DFT results

| formula | symmetry | system | functional | remark | ΔE_sub [eV] |
|---|---|---|---|---|---|
| ZrNi2Si2 | I4/mmm | Ta dopant on a Zr site (Ta_Zr), site fraction 1/5 | AM05 | doubtful: it includes the strain energy of another functional's geometry | 1.63 |
| Nb5As4 | I4/m | Sc substituting for Nb (12-fold site), 1 in 15 | r2SCAN | - | 0.50 |
| Ti4MoBi | C2/m | Sb dopant on a Bi site (Sb_Bi), site fraction 1/6 | PET-MAD-S 1.6 (machine-learned potential) | - | -0.91 |
| Ni | Fm-3m | Pb substituting for Ni, 1 in 27 | LDA | doubtful: it includes the strain energy of another functional's geometry | 1.27 |